Relaxed structures from a DFT study of an adlayer of atomic Si on Ir(100)

They can include metastable forms and reference structures, such as a clean host or a free molecule. Learned potentials proposed many of the starting structures, and made any amorphous part.

A slab (Ir80Si), relaxed in rev-vdW-DF2 with the first 48 atoms held:
81
Lattice="10.9144 0 0 0 10.9144 0 0 0 25" pbc="T T F"
Ir 0 0 6
Ir 2.729 0 6
Ir 5.457 0 6
Ir 8.186 0 6
Ir 0 2.729 6
Ir 2.729 2.729 6
Ir 5.457 2.729 6
Ir 8.186 2.729 6
Ir 0 5.457 6
Ir 2.729 5.457 6
Ir 5.457 5.457 6
Ir 8.186 5.457 6
Ir 0 8.186 6
Ir 2.729 8.186 6
Ir 5.457 8.186 6
Ir 8.186 8.186 6
Ir 1.364 1.364 7.929
Ir 4.093 1.364 7.929
Ir 6.822 1.364 7.929
Ir 9.55 1.364 7.929
Ir 1.364 4.093 7.929
Ir 4.093 4.093 7.929
Ir 6.822 4.093 7.929
Ir 9.55 4.093 7.929
Ir 1.364 6.822 7.929
Ir 4.093 6.822 7.929
Ir 6.822 6.822 7.929
Ir 9.55 6.822 7.929
Ir 1.364 9.55 7.929
Ir 4.093 9.55 7.929
Ir 6.822 9.55 7.929
Ir 9.55 9.55 7.929
Ir 0 0 9.859
Ir 2.729 0 9.859
Ir 5.457 0 9.859
Ir 8.186 0 9.859
Ir 0 2.729 9.859
Ir 2.729 2.729 9.859
Ir 5.457 2.729 9.859
Ir 8.186 2.729 9.859
Ir 0 5.457 9.859
Ir 2.729 5.457 9.859
Ir 5.457 5.457 9.859
Ir 8.186 5.457 9.859
Ir 0 8.186 9.859
Ir 2.729 8.186 9.859
Ir 5.457 8.186 9.859
Ir 8.186 8.186 9.859
Ir 1.364 1.365 11.827
Ir 4.089 1.365 11.827
Ir 6.822 1.365 11.82
Ir 9.554 1.365 11.827
Ir 1.364 4.09 11.827
Ir 4.101 4.102 11.803
Ir 6.821 4.093 11.817
Ir 9.541 4.102 11.803
Ir 1.364 6.822 11.819
Ir 4.092 6.822 11.817
Ir 6.821 6.822 11.815
Ir 9.55 6.822 11.817
Ir 4.101 9.542 11.803
Ir 9.541 9.541 11.803
Ir 1.364 9.554 11.827
Ir 6.821 9.551 11.817
Ir 5.465 2.733 13.637
Ir 8.178 2.733 13.637
Ir 2.733 5.465 13.637
Ir 5.458 5.458 13.637
Ir 8.185 5.459 13.637
Ir 10.91 5.465 13.637
Ir 2.733 8.179 13.637
Ir 5.458 8.185 13.637
Ir 8.185 8.185 13.637
Ir 10.91 8.178 13.637
Ir 5.465 10.91 13.637
Ir 8.178 10.91 13.637
Ir 2.756 2.756 13.698
Ir 10.887 2.756 13.698
Ir 2.756 10.887 13.698
Ir 10.887 10.887 13.698
Si 1.364 1.364 15.084

A slab (Ir80Si3), relaxed in rev-vdW-DF2 with the first 48 atoms held:
83
Lattice="10.9144 0 0 0 10.9144 0 0 0 25" pbc="T T F"
Ir 0 0 6
Ir 2.729 0 6
Ir 5.457 0 6
Ir 8.186 0 6
Ir 0 2.729 6
Ir 2.729 2.729 6
Ir 5.457 2.729 6
Ir 8.186 2.729 6
Ir 0 5.457 6
Ir 2.729 5.457 6
Ir 5.457 5.457 6
Ir 8.186 5.457 6
Ir 0 8.186 6
Ir 2.729 8.186 6
Ir 5.457 8.186 6
Ir 8.186 8.186 6
Ir 1.364 1.364 7.929
Ir 4.093 1.364 7.929
Ir 6.822 1.364 7.929
Ir 9.55 1.364 7.929
Ir 1.364 4.093 7.929
Ir 4.093 4.093 7.929
Ir 6.822 4.093 7.929
Ir 9.55 4.093 7.929
Ir 1.364 6.822 7.929
Ir 4.093 6.822 7.929
Ir 6.822 6.822 7.929
Ir 9.55 6.822 7.929
Ir 1.364 9.55 7.929
Ir 4.093 9.55 7.929
Ir 6.822 9.55 7.929
Ir 9.55 9.55 7.929
Ir 0 0 9.859
Ir 2.729 0 9.859
Ir 5.457 0 9.859
Ir 8.186 0 9.859
Ir 0 2.729 9.859
Ir 2.729 2.729 9.859
Ir 5.457 2.729 9.859
Ir 8.186 2.729 9.859
Ir 0 5.457 9.859
Ir 2.729 5.457 9.859
Ir 5.457 5.457 9.859
Ir 8.186 5.457 9.859
Ir 0 8.186 9.859
Ir 2.729 8.186 9.859
Ir 5.457 8.186 9.859
Ir 8.186 8.186 9.859
Ir 1.364 1.362 11.823
Ir 4.083 1.355 11.808
Ir 6.821 1.367 11.822
Ir 9.559 1.354 11.807
Ir 1.364 4.093 11.831
Ir 4.112 4.093 11.795
Ir 6.822 4.093 11.818
Ir 9.53 4.093 11.796
Ir 1.364 6.824 11.823
Ir 4.084 6.832 11.808
Ir 6.821 6.819 11.823
Ir 9.559 6.831 11.806
Ir 1.363 9.55 11.828
Ir 4.108 9.55 11.785
Ir 6.821 9.55 11.813
Ir 9.533 9.55 11.786
Ir 5.461 8.198 13.632
Ir 8.181 8.197 13.631
Ir 5.461 10.903 13.632
Ir 8.181 10.903 13.631
Ir 2.753 2.743 13.684
Ir 5.437 2.707 13.689
Ir 8.207 2.705 13.688
Ir 10.893 2.742 13.684
Ir 2.752 5.443 13.684
Ir 10.893 5.444 13.684
Ir 5.438 5.48 13.688
Ir 8.208 5.48 13.688
Ir 2.759 8.204 13.688
Ir 10.886 8.203 13.688
Ir 2.759 10.896 13.688
Ir 10.886 10.898 13.688
Si 1.364 1.358 15.086
Si 6.821 4.093 15.085
Si 1.363 6.828 15.085

A slab (Ir80Si3), relaxed in rev-vdW-DF2 with the first 48 atoms held:
83
Lattice="10.9144 0 0 0 10.9144 0 0 0 25" pbc="T T F"
Ir 0 0 6
Ir 2.729 0 6
Ir 5.457 0 6
Ir 8.186 0 6
Ir 0 2.729 6
Ir 2.729 2.729 6
Ir 5.457 2.729 6
Ir 8.186 2.729 6
Ir 0 5.457 6
Ir 2.729 5.457 6
Ir 5.457 5.457 6
Ir 8.186 5.457 6
Ir 0 8.186 6
Ir 2.729 8.186 6
Ir 5.457 8.186 6
Ir 8.186 8.186 6
Ir 1.364 1.364 7.929
Ir 4.093 1.364 7.929
Ir 6.822 1.364 7.929
Ir 9.55 1.364 7.929
Ir 1.364 4.093 7.929
Ir 4.093 4.093 7.929
Ir 6.822 4.093 7.929
Ir 9.55 4.093 7.929
Ir 1.364 6.822 7.929
Ir 4.093 6.822 7.929
Ir 6.822 6.822 7.929
Ir 9.55 6.822 7.929
Ir 1.364 9.55 7.929
Ir 4.093 9.55 7.929
Ir 6.822 9.55 7.929
Ir 9.55 9.55 7.929
Ir 0 0 9.859
Ir 2.729 0 9.859
Ir 5.457 0 9.859
Ir 8.186 0 9.859
Ir 0 2.729 9.859
Ir 2.729 2.729 9.859
Ir 5.457 2.729 9.859
Ir 8.186 2.729 9.859
Ir 0 5.457 9.859
Ir 2.729 5.457 9.859
Ir 5.457 5.457 9.859
Ir 8.186 5.457 9.859
Ir 0 8.186 9.859
Ir 2.729 8.186 9.859
Ir 5.457 8.186 9.859
Ir 8.186 8.186 9.859
Ir 1.361 1.364 11.829
Ir 4.093 1.365 11.826
Ir 6.824 1.364 11.829
Ir 9.55 1.364 11.823
Ir 1.356 4.101 11.775
Ir 4.093 4.096 11.829
Ir 6.83 4.101 11.775
Ir 9.55 4.091 11.82
Ir 1.367 6.822 11.82
Ir 4.093 6.821 11.823
Ir 6.819 6.821 11.82
Ir 9.55 6.822 11.814
Ir 1.356 9.542 11.775
Ir 4.093 9.547 11.83
Ir 6.83 9.542 11.775
Ir 9.55 9.552 11.82
Ir 8.191 5.462 13.632
Ir 10.908 5.462 13.631
Ir 8.191 8.181 13.631
Ir 10.909 8.18 13.632
Ir 2.71 2.747 13.686
Ir 5.476 2.747 13.686
Ir 0.019 2.759 13.69
Ir 8.167 2.759 13.69
Ir 2.699 5.438 13.69
Ir 5.487 5.439 13.69
Ir 2.699 8.205 13.69
Ir 5.487 8.204 13.69
Ir 0.018 10.885 13.69
Ir 2.71 10.896 13.685
Ir 5.475 10.896 13.685
Ir 8.167 10.884 13.69
Si 4.092 1.365 15.091
Si 9.55 1.365 15.079
Si 4.093 6.822 15.079

A slab (Ir80Si3), relaxed in rev-vdW-DF2 with the first 48 atoms held:
83
Lattice="10.9144 0 0 0 10.9144 0 0 0 25" pbc="T T F"
Ir 0 0 6
Ir 2.729 0 6
Ir 5.457 0 6
Ir 8.186 0 6
Ir 0 2.729 6
Ir 2.729 2.729 6
Ir 5.457 2.729 6
Ir 8.186 2.729 6
Ir 0 5.457 6
Ir 2.729 5.457 6
Ir 5.457 5.457 6
Ir 8.186 5.457 6
Ir 0 8.186 6
Ir 2.729 8.186 6
Ir 5.457 8.186 6
Ir 8.186 8.186 6
Ir 1.364 1.364 7.929
Ir 4.093 1.364 7.929
Ir 6.822 1.364 7.929
Ir 9.55 1.364 7.929
Ir 1.364 4.093 7.929
Ir 4.093 4.093 7.929
Ir 6.822 4.093 7.929
Ir 9.55 4.093 7.929
Ir 1.364 6.822 7.929
Ir 4.093 6.822 7.929
Ir 6.822 6.822 7.929
Ir 9.55 6.822 7.929
Ir 1.364 9.55 7.929
Ir 4.093 9.55 7.929
Ir 6.822 9.55 7.929
Ir 9.55 9.55 7.929
Ir 0 0 9.859
Ir 2.729 0 9.859
Ir 5.457 0 9.859
Ir 8.186 0 9.859
Ir 0 2.729 9.859
Ir 2.729 2.729 9.859
Ir 5.457 2.729 9.859
Ir 8.186 2.729 9.859
Ir 0 5.457 9.859
Ir 2.729 5.457 9.859
Ir 5.457 5.457 9.859
Ir 8.186 5.457 9.859
Ir 0 8.186 9.859
Ir 2.729 8.186 9.859
Ir 5.457 8.186 9.859
Ir 8.186 8.186 9.859
Ir 4.077 1.35 11.82
Ir 1.356 1.371 11.807
Ir 6.831 1.376 11.812
Ir 9.559 1.356 11.804
Ir 1.361 4.093 11.822
Ir 4.102 4.104 11.81
Ir 6.82 4.094 11.819
Ir 9.536 4.106 11.803
Ir 1.355 6.815 11.802
Ir 4.084 6.833 11.806
Ir 6.833 6.809 11.802
Ir 9.56 6.833 11.797
Ir 4.098 9.543 11.805
Ir 6.82 9.549 11.821
Ir 9.542 9.543 11.802
Ir 1.369 9.556 11.833
Ir 0.002 5.47 13.63
Ir 2.721 5.463 13.631
Ir 8.198 8.189 13.629
Ir 10.907 8.179 13.63
Ir 8.191 10.906 13.631
Ir 5.483 0.009 13.684
Ir 5.437 2.709 13.683
Ir 8.204 2.703 13.687
Ir 2.74 2.753 13.686
Ir 10.884 2.76 13.681
Ir 5.434 5.475 13.686
Ir 8.213 5.482 13.691
Ir 2.714 8.157 13.689
Ir 5.491 8.156 13.681
Ir 10.885 10.899 13.69
Ir 2.731 0.001 13.77
Si 1.319 1.404 15.108
Si 6.825 4.098 15.084
Si 4.134 9.505 15.11

A slab (Ir80Si3), relaxed in rev-vdW-DF2 with the first 48 atoms held:
83
Lattice="10.9144 0 0 0 10.9144 0 0 0 25" pbc="T T F"
Ir 0 0 6
Ir 2.729 0 6
Ir 5.457 0 6
Ir 8.186 0 6
Ir 0 2.729 6
Ir 2.729 2.729 6
Ir 5.457 2.729 6
Ir 8.186 2.729 6
Ir 0 5.457 6
Ir 2.729 5.457 6
Ir 5.457 5.457 6
Ir 8.186 5.457 6
Ir 0 8.186 6
Ir 2.729 8.186 6
Ir 5.457 8.186 6
Ir 8.186 8.186 6
Ir 1.364 1.364 7.929
Ir 4.093 1.364 7.929
Ir 6.822 1.364 7.929
Ir 9.55 1.364 7.929
Ir 1.364 4.093 7.929
Ir 4.093 4.093 7.929
Ir 6.822 4.093 7.929
Ir 9.55 4.093 7.929
Ir 1.364 6.822 7.929
Ir 4.093 6.822 7.929
Ir 6.822 6.822 7.929
Ir 9.55 6.822 7.929
Ir 1.364 9.55 7.929
Ir 4.093 9.55 7.929
Ir 6.822 9.55 7.929
Ir 9.55 9.55 7.929
Ir 0 0 9.859
Ir 2.729 0 9.859
Ir 5.457 0 9.859
Ir 8.186 0 9.859
Ir 0 2.729 9.859
Ir 2.729 2.729 9.859
Ir 5.457 2.729 9.859
Ir 8.186 2.729 9.859
Ir 0 5.457 9.859
Ir 2.729 5.457 9.859
Ir 5.457 5.457 9.859
Ir 8.186 5.457 9.859
Ir 0 8.186 9.859
Ir 2.729 8.186 9.859
Ir 5.457 8.186 9.859
Ir 8.186 8.186 9.859
Ir 1.379 1.366 11.795
Ir 4.094 1.365 11.815
Ir 6.805 1.365 11.794
Ir 9.559 1.365 11.844
Ir 1.361 4.09 11.831
Ir 4.104 4.104 11.797
Ir 6.822 4.093 11.818
Ir 9.544 4.103 11.812
Ir 1.379 6.823 11.791
Ir 4.09 6.822 11.81
Ir 6.8 6.822 11.778
Ir 9.548 6.823 11.823
Ir 4.104 9.541 11.796
Ir 9.543 9.544 11.81
Ir 1.361 9.556 11.83
Ir 6.822 9.55 11.818
Ir 5.457 -0.001 13.631
Ir 5.457 2.728 13.631
Ir 2.737 5.467 13.629
Ir 5.447 5.459 13.63
Ir 2.737 8.177 13.629
Ir 5.447 8.182 13.63
Ir 8.157 0.011 13.684
Ir 8.159 2.718 13.686
Ir 2.768 2.754 13.683
Ir 0.02 5.479 13.688
Ir 8.148 5.482 13.679
Ir 0.02 8.166 13.687
Ir 8.148 8.162 13.679
Ir 2.766 10.887 13.684
Ir 0.009 2.733 13.765
Ir 0.01 10.91 13.765
Si 1.457 1.366 15.129
Si 9.508 4.138 15.106
Si 9.508 9.506 15.105

A slab (Ir80Si6), relaxed in rev-vdW-DF2 with the first 48 atoms held:
86
Lattice="10.9144 0 0 0 10.9144 0 0 0 25" pbc="T T F"
Ir 0 0 6
Ir 2.729 0 6
Ir 5.457 0 6
Ir 8.186 0 6
Ir 0 2.729 6
Ir 2.729 2.729 6
Ir 5.457 2.729 6
Ir 8.186 2.729 6
Ir 0 5.457 6
Ir 2.729 5.457 6
Ir 5.457 5.457 6
Ir 8.186 5.457 6
Ir 0 8.186 6
Ir 2.729 8.186 6
Ir 5.457 8.186 6
Ir 8.186 8.186 6
Ir 1.364 1.364 7.929
Ir 4.093 1.364 7.929
Ir 6.822 1.364 7.929
Ir 9.55 1.364 7.929
Ir 1.364 4.093 7.929
Ir 4.093 4.093 7.929
Ir 6.822 4.093 7.929
Ir 9.55 4.093 7.929
Ir 1.364 6.822 7.929
Ir 4.093 6.822 7.929
Ir 6.822 6.822 7.929
Ir 9.55 6.822 7.929
Ir 1.364 9.55 7.929
Ir 4.093 9.55 7.929
Ir 6.822 9.55 7.929
Ir 9.55 9.55 7.929
Ir 0 0 9.859
Ir 2.729 0 9.859
Ir 5.457 0 9.859
Ir 8.186 0 9.859
Ir 0 2.729 9.859
Ir 2.729 2.729 9.859
Ir 5.457 2.729 9.859
Ir 8.186 2.729 9.859
Ir 0 5.457 9.859
Ir 2.729 5.457 9.859
Ir 5.457 5.457 9.859
Ir 8.186 5.457 9.859
Ir 0 8.186 9.859
Ir 2.729 8.186 9.859
Ir 5.457 8.186 9.859
Ir 8.186 8.186 9.859
Ir 4.093 4.093 11.747
Ir 4.093 9.55 11.747
Ir 1.382 1.365 11.79
Ir 4.093 1.364 11.815
Ir 6.804 1.365 11.79
Ir 9.55 1.364 11.847
Ir 1.36 4.093 11.831
Ir 6.826 4.093 11.831
Ir 9.55 4.093 11.771
Ir 1.382 6.822 11.79
Ir 4.093 6.822 11.815
Ir 6.804 6.822 11.789
Ir 9.55 6.822 11.847
Ir 1.36 9.55 11.831
Ir 6.826 9.55 11.831
Ir 9.55 9.55 11.771
Ir 8.179 -0.001 13.744
Ir 0.008 2.73 13.744
Ir 2.755 2.75 13.666
Ir 8.179 2.729 13.744
Ir 5.431 2.75 13.666
Ir 2.755 5.437 13.665
Ir 5.431 5.436 13.665
Ir 0.007 5.456 13.744
Ir 8.178 5.457 13.744
Ir 0.008 8.187 13.744
Ir 2.755 8.207 13.666
Ir 5.431 8.207 13.666
Ir 8.178 8.187 13.744
Ir 0.007 10.913 13.744
Ir 2.755 10.894 13.666
Ir 5.431 10.894 13.666
Si 1.457 1.365 15.119
Si 6.729 1.365 15.12
Si 1.457 6.822 15.12
Si 6.729 6.822 15.119
Si 9.55 4.093 15.181
Si 9.55 9.55 15.181

A slab (Ir80Si6), relaxed in rev-vdW-DF2 with the first 48 atoms held:
86
Lattice="10.9144 0 0 0 10.9144 0 0 0 25" pbc="T T F"
Ir 0 0 6
Ir 2.729 0 6
Ir 5.457 0 6
Ir 8.186 0 6
Ir 0 2.729 6
Ir 2.729 2.729 6
Ir 5.457 2.729 6
Ir 8.186 2.729 6
Ir 0 5.457 6
Ir 2.729 5.457 6
Ir 5.457 5.457 6
Ir 8.186 5.457 6
Ir 0 8.186 6
Ir 2.729 8.186 6
Ir 5.457 8.186 6
Ir 8.186 8.186 6
Ir 1.364 1.364 7.929
Ir 4.093 1.364 7.929
Ir 6.822 1.364 7.929
Ir 9.55 1.364 7.929
Ir 1.364 4.093 7.929
Ir 4.093 4.093 7.929
Ir 6.822 4.093 7.929
Ir 9.55 4.093 7.929
Ir 1.364 6.822 7.929
Ir 4.093 6.822 7.929
Ir 6.822 6.822 7.929
Ir 9.55 6.822 7.929
Ir 1.364 9.55 7.929
Ir 4.093 9.55 7.929
Ir 6.822 9.55 7.929
Ir 9.55 9.55 7.929
Ir 0 0 9.859
Ir 2.729 0 9.859
Ir 5.457 0 9.859
Ir 8.186 0 9.859
Ir 0 2.729 9.859
Ir 2.729 2.729 9.859
Ir 5.457 2.729 9.859
Ir 8.186 2.729 9.859
Ir 0 5.457 9.859
Ir 2.729 5.457 9.859
Ir 5.457 5.457 9.859
Ir 8.186 5.457 9.859
Ir 0 8.186 9.859
Ir 2.729 8.186 9.859
Ir 5.457 8.186 9.859
Ir 8.186 8.186 9.859
Ir 9.55 1.364 11.748
Ir 4.092 6.822 11.748
Ir 1.36 1.364 11.83
Ir 4.092 1.364 11.77
Ir 6.824 1.364 11.829
Ir 1.364 4.093 11.786
Ir 4.092 4.096 11.829
Ir 6.822 4.093 11.788
Ir 9.55 4.09 11.829
Ir 1.366 6.822 11.829
Ir 6.817 6.822 11.83
Ir 9.55 6.822 11.77
Ir 4.093 9.547 11.83
Ir 6.822 9.55 11.787
Ir 1.364 9.55 11.788
Ir 9.549 9.553 11.83
Ir 2.744 0.015 13.676
Ir 5.443 0.015 13.676
Ir 8.19 0.004 13.728
Ir 10.911 0.004 13.728
Ir 2.745 2.713 13.676
Ir 5.443 2.714 13.676
Ir 8.19 2.724 13.728
Ir 10.911 2.725 13.728
Ir 2.732 5.461 13.729
Ir 5.453 5.461 13.728
Ir 8.202 5.473 13.676
Ir 10.9 5.472 13.675
Ir 2.732 8.182 13.728
Ir 5.454 8.183 13.728
Ir 8.202 8.17 13.676
Ir 10.901 8.172 13.676
Si 1.363 4.093 15.121
Si 6.821 4.093 15.119
Si 1.363 9.55 15.121
Si 6.821 9.55 15.121
Si 9.549 1.364 15.182
Si 4.092 6.822 15.182

A slab (Ir80Si6), relaxed in rev-vdW-DF2 with the first 48 atoms held:
86
Lattice="10.9144 0 0 0 10.9144 0 0 0 25" pbc="T T F"
Ir 0 0 6
Ir 2.729 0 6
Ir 5.457 0 6
Ir 8.186 0 6
Ir 0 2.729 6
Ir 2.729 2.729 6
Ir 5.457 2.729 6
Ir 8.186 2.729 6
Ir 0 5.457 6
Ir 2.729 5.457 6
Ir 5.457 5.457 6
Ir 8.186 5.457 6
Ir 0 8.186 6
Ir 2.729 8.186 6
Ir 5.457 8.186 6
Ir 8.186 8.186 6
Ir 1.364 1.364 7.929
Ir 4.093 1.364 7.929
Ir 6.822 1.364 7.929
Ir 9.55 1.364 7.929
Ir 1.364 4.093 7.929
Ir 4.093 4.093 7.929
Ir 6.822 4.093 7.929
Ir 9.55 4.093 7.929
Ir 1.364 6.822 7.929
Ir 4.093 6.822 7.929
Ir 6.822 6.822 7.929
Ir 9.55 6.822 7.929
Ir 1.364 9.55 7.929
Ir 4.093 9.55 7.929
Ir 6.822 9.55 7.929
Ir 9.55 9.55 7.929
Ir 0 0 9.859
Ir 2.729 0 9.859
Ir 5.457 0 9.859
Ir 8.186 0 9.859
Ir 0 2.729 9.859
Ir 2.729 2.729 9.859
Ir 5.457 2.729 9.859
Ir 8.186 2.729 9.859
Ir 0 5.457 9.859
Ir 2.729 5.457 9.859
Ir 5.457 5.457 9.859
Ir 8.186 5.457 9.859
Ir 0 8.186 9.859
Ir 2.729 8.186 9.859
Ir 5.457 8.186 9.859
Ir 8.186 8.186 9.859
Ir 1.365 1.359 11.828
Ir 4.087 1.37 11.785
Ir 6.823 1.365 11.844
Ir 9.559 1.373 11.768
Ir 1.355 4.102 11.766
Ir 4.099 4.092 11.828
Ir 6.83 4.103 11.768
Ir 9.549 4.092 11.816
Ir 1.365 6.822 11.816
Ir 4.084 6.812 11.768
Ir 6.815 6.823 11.828
Ir 9.559 6.813 11.766
Ir 1.355 9.541 11.768
Ir 4.092 9.549 11.844
Ir 6.827 9.544 11.785
Ir 9.549 9.556 11.828
Ir 0 5.458 13.617
Ir 0 0 13.728
Ir 8.196 0.005 13.741
Ir 2.712 2.745 13.665
Ir 5.463 2.739 13.741
Ir 8.197 2.74 13.726
Ir 0.022 2.759 13.667
Ir 2.699 5.435 13.666
Ir 5.457 5.457 13.729
Ir 8.216 5.48 13.667
Ir 2.718 8.175 13.726
Ir 5.452 8.176 13.741
Ir 8.203 8.169 13.665
Ir 10.892 8.156 13.667
Ir 2.719 10.909 13.741
Ir 5.457 0 13.752
Si 4.05 1.408 15.148
Si 9.6 1.414 15.146
Si 6.87 4.143 15.145
Si 4.043 6.772 15.146
Si 1.314 9.501 15.145
Si 6.865 9.507 15.148

A slab (Ir80Si6), relaxed in rev-vdW-DF2 with the first 48 atoms held:
86
Lattice="10.9144 0 0 0 10.9144 0 0 0 25" pbc="T T F"
Ir 0 0 6
Ir 2.729 0 6
Ir 5.457 0 6
Ir 8.186 0 6
Ir 0 2.729 6
Ir 2.729 2.729 6
Ir 5.457 2.729 6
Ir 8.186 2.729 6
Ir 0 5.457 6
Ir 2.729 5.457 6
Ir 5.457 5.457 6
Ir 8.186 5.457 6
Ir 0 8.186 6
Ir 2.729 8.186 6
Ir 5.457 8.186 6
Ir 8.186 8.186 6
Ir 1.364 1.364 7.929
Ir 4.093 1.364 7.929
Ir 6.822 1.364 7.929
Ir 9.55 1.364 7.929
Ir 1.364 4.093 7.929
Ir 4.093 4.093 7.929
Ir 6.822 4.093 7.929
Ir 9.55 4.093 7.929
Ir 1.364 6.822 7.929
Ir 4.093 6.822 7.929
Ir 6.822 6.822 7.929
Ir 9.55 6.822 7.929
Ir 1.364 9.55 7.929
Ir 4.093 9.55 7.929
Ir 6.822 9.55 7.929
Ir 9.55 9.55 7.929
Ir 0 0 9.859
Ir 2.729 0 9.859
Ir 5.457 0 9.859
Ir 8.186 0 9.859
Ir 0 2.729 9.859
Ir 2.729 2.729 9.859
Ir 5.457 2.729 9.859
Ir 8.186 2.729 9.859
Ir 0 5.457 9.859
Ir 2.729 5.457 9.859
Ir 5.457 5.457 9.859
Ir 8.186 5.457 9.859
Ir 0 8.186 9.859
Ir 2.729 8.186 9.859
Ir 5.457 8.186 9.859
Ir 8.186 8.186 9.859
Ir 4.092 1.348 11.787
Ir 9.55 1.346 11.779
Ir 1.349 1.379 11.803
Ir 6.835 1.377 11.801
Ir 1.366 4.085 11.773
Ir 4.092 4.099 11.827
Ir 6.819 4.085 11.774
Ir 9.55 4.091 11.845
Ir 1.358 6.81 11.821
Ir 4.093 6.844 11.791
Ir 6.828 6.81 11.821
Ir 9.551 6.833 11.796
Ir 4.093 9.549 11.814
Ir 9.549 9.545 11.817
Ir 1.376 9.557 11.77
Ir 6.809 9.556 11.77
Ir 2.705 0.025 13.664
Ir 5.483 0.026 13.664
Ir 0.004 2.711 13.738
Ir 2.745 2.711 13.664
Ir 5.444 2.713 13.664
Ir 8.182 2.712 13.735
Ir 2.726 5.459 13.731
Ir 5.461 5.458 13.729
Ir 0.023 8.206 13.666
Ir 2.701 8.201 13.739
Ir 5.487 8.199 13.736
Ir 8.165 8.205 13.665
Ir 0.025 10.891 13.662
Ir 8.163 10.891 13.662
Ir 0.007 5.457 13.753
Ir 8.18 5.457 13.754
Si 9.548 1.271 15.12
Si 9.55 6.902 15.123
Si 4.093 9.678 15.136
Si 1.401 4.044 15.154
Si 6.784 4.043 15.154
Si 4.093 6.8 15.176

A slab (Ir80Si8), relaxed in rev-vdW-DF2 with the first 48 atoms held:
88
Lattice="10.9144 0 0 0 10.9144 0 0 0 25" pbc="T T F"
Ir 0 0 6
Ir 2.729 0 6
Ir 5.457 0 6
Ir 8.186 0 6
Ir 0 2.729 6
Ir 2.729 2.729 6
Ir 5.457 2.729 6
Ir 8.186 2.729 6
Ir 0 5.457 6
Ir 2.729 5.457 6
Ir 5.457 5.457 6
Ir 8.186 5.457 6
Ir 0 8.186 6
Ir 2.729 8.186 6
Ir 5.457 8.186 6
Ir 8.186 8.186 6
Ir 1.364 1.364 7.929
Ir 4.093 1.364 7.929
Ir 6.822 1.364 7.929
Ir 9.55 1.364 7.929
Ir 1.364 4.093 7.929
Ir 4.093 4.093 7.929
Ir 6.822 4.093 7.929
Ir 9.55 4.093 7.929
Ir 1.364 6.822 7.929
Ir 4.093 6.822 7.929
Ir 6.822 6.822 7.929
Ir 9.55 6.822 7.929
Ir 1.364 9.55 7.929
Ir 4.093 9.55 7.929
Ir 6.822 9.55 7.929
Ir 9.55 9.55 7.929
Ir 0 0 9.859
Ir 2.729 0 9.859
Ir 5.457 0 9.859
Ir 8.186 0 9.859
Ir 0 2.729 9.859
Ir 2.729 2.729 9.859
Ir 5.457 2.729 9.859
Ir 8.186 2.729 9.859
Ir 0 5.457 9.859
Ir 2.729 5.457 9.859
Ir 5.457 5.457 9.859
Ir 8.186 5.457 9.859
Ir 0 8.186 9.859
Ir 2.729 8.186 9.859
Ir 5.457 8.186 9.859
Ir 8.186 8.186 9.859
Ir 1.363 1.365 11.839
Ir 4.092 1.365 11.753
Ir 6.821 1.365 11.839
Ir 9.55 1.365 11.753
Ir 1.364 4.094 11.752
Ir 4.092 4.093 11.839
Ir 6.821 4.094 11.752
Ir 9.549 4.093 11.839
Ir 1.363 6.822 11.839
Ir 4.093 6.823 11.753
Ir 6.821 6.822 11.839
Ir 9.55 6.823 11.753
Ir 1.364 9.551 11.752
Ir 4.092 9.551 11.839
Ir 6.821 9.551 11.752
Ir 9.549 9.551 11.839
Ir 0 0 13.724
Ir 2.73 0 13.725
Ir 5.457 0 13.724
Ir 8.187 0 13.725
Ir 0.001 2.729 13.725
Ir 2.728 2.729 13.724
Ir 5.458 2.729 13.725
Ir 8.186 2.729 13.724
Ir 0 5.457 13.724
Ir 2.73 5.458 13.725
Ir 5.457 5.457 13.724
Ir 8.187 5.457 13.725
Ir 0.001 8.187 13.725
Ir 2.728 8.186 13.724
Ir 5.458 8.186 13.725
Ir 8.185 8.186 13.724
Si 4.092 1.366 15.166
Si 9.55 1.366 15.166
Si 1.364 4.095 15.167
Si 6.821 4.095 15.167
Si 4.092 6.823 15.166
Si 9.55 6.823 15.166
Si 1.364 9.552 15.167
Si 6.821 9.552 15.167
